Computed values

With r²SCAN ΔSCF on r²SCAN+rVV10 geometries, we obtain for an N atom (in C7H12HfNO; bonded to 2 C and Hf) of the adsorbed product of the step O-Hf(C5H5)(NMe2)2* + H2O → O-Hf(C5H5)(NMe2)(OH)* + HNMe2 (earlier: HfCp(NMe2)3 binds at O-H and loses NMe2 as HNMe2) on amorphous HfO2 with 6.7 OH per nm² (coverage 0.84 per nm²) (remark: its lab check passed, but had no case like this; one small patch, and a learned potential made the glass; the product may have lower forms) a BE(N 1s) relative to E<sub>vac</sub> of the surface prior to adsorption (single-line experimental calibration) of 401.99 eV.
With rev-vdW-DF2, we obtain for the band of the symmetric N-H stretch of NH2 bonded to Si (one mode per cell) at the reacting site after the step N-H* + Hf(NMe2)4 → N-Hf(NMe2)3* + HNMe2 on (10-10) surface of β-Si<sub>3</sub>N<sub>4</sub> bearing 4.5 NH<sub>2</sub> and 4.5 NH per square nanometer (1.3 nm² cell) (remark: the product may have lower forms) a mean length of the bonds involved in the stretch of 1.020 angstrom.
Calculations on (Y, Mo)-codoped t-HfO<sub>2</sub> (P42/nmc) with dopants on 6.25% and 3.12% of cation sites, respectively (stress-free, one quasi-random Hf29Y2MoO64 cell) with r²SCAN+rVV10 yield an effective coordination of O atoms of 3.2 and a mean bond length of oxygen atoms of 2.125 angstrom.
Calculations on a surface O atom (bonded to H and 3 Cu; 0.2 Å below the adsorbate-free surface's top heavy atom) beside intact adsorbed HCOOH on clean Cu<sub>2</sub>O(111) (coverage 0.81 per nm²) with PBEsol ΔSCF on r²SCAN+rVV10 geometries (remark: its lab check passed, but had no case like this; another termination may be more stable; the surface is metastable, as it has a lower form; partly dissociated, with a bond stretched by over 18%; includes a rearrangement of the slab) yield a BE(O 1s) relative to E<sub>vac</sub> of the surface prior to adsorption (single-line experimental calibration) of 536.38 eV and an O 1s chemical shift referenced to the substrate's own O 1s line of 0.37 eV.
With PBEsol ΔSCF on r²SCAN+rVV10 geometries, we obtain for a surface Al atom (bonded to 3 N, and to C of the adsorbate; level with the adsorbate-free surface's top heavy atom) beside intact adsorbed hexafluorobutadiene on clean AlN(10-10) (coverage 1.08 per nm²) (remark: its lab check passed, but had no case like this; its calibration, in a metal, may not carry over; at best metastable, as a reacted form is lower) a BE(Al 2p3/2) relative to E<sub>vac</sub> of the surface prior to adsorption (single-line experimental calibration) of 78.17 eV.
With r²SCAN ΔSCF on r²SCAN+rVV10 geometries, we obtain for an O atom (in C5H7O2; bonded to C, and to Ir of the surface; O-C 1.25 Å, O-surface Ir 2.14 Å) of the adsorbed product of the step Cu(acac)2 → Cu(acac)* + acac* on adsorbate-free Ir(111) (coverage 0.98 per nm²) (remark: its lab check passed, but had no case like this; the product may have lower forms) an O 1s core-level binding energy (CLBE, Fermi-level reference, aligned to one measured peak) of 531.30 eV.
Calculations on an O atom (bonded to 4 Zn; 2.99 Å from the defect) at an O vacancy holding one H (charge -1; as H on metal; the missing O was bonded to 1 In and 3 Zn; nearest metals Zn at 1.8 Å, Zn at 2.0 Å, Zn at 2.2 Å, In at 2.7 Å and Zn at 3.0 Å) in amorphous In-Zn oxide (In:Zn = 1:5) with HSE06 on r²SCAN geometries (remark: such values missed their lab check; a learned potential made the glass; it may ionize in a larger cell; metals trap two of the electrons, and in HSE06 such forms are almost never as stable as charge +1; includes a lasting rearrangement of the glass) yield a C_Q(¹⁷O) of -2.05 MHz.
With r²SCAN molecular dynamics, we obtain for the recoil ejection of HF from the surface of α-cristobalite SiO<sub>2</sub>(101) pre-covered with 4.9 F/nm² and then loaded with 4.9 HF/nm² (kick along the outward normal to the group HF as a whole, which has no covalent bonds to the surface and whose F lies 1.21 Å below the highest atom, 1.63 nm² cell at 0 K) (remark: not checked against measurements) an estimated outward kinetic energy of the ejected HF after a recoil of 1.843 eV of 0.81 eV.